Simulation summary

TASK predicts that Al on Ga's site near the interface of amorphous Al2O3 on β-Ga2O3(-201) (at a depth of 7.0 Å inside the β-Ga2O3, measured from interface 1) (remark: one site in one model; shallow levels aren't counted) has a stable charge across the gap of β-Ga2O3 of 0.00 e.